compound; case; theory; remark; Fermi-referenced Mo 3d5/2 XPS binding energy calibrated to a single measured peak [eV]; Mo 3d5/2 binding energy shift relative to the substrate peak [eV]
Mo(110), with half a layer of O in threefold hollows (2×1); "surface Mo atom (bonded to 2 O and 10 Mo, and to O of the adsorbate; 1.1 Å below the adsorbate-free surface's top heavy atom) beside intact adsorbed tBuCOOH, coverage 0.89 per nm²"; PBEsol ΔSCF on r2SCAN+rVV10 geometries; its lab check passed, but had no case like this; 228.34; 0.45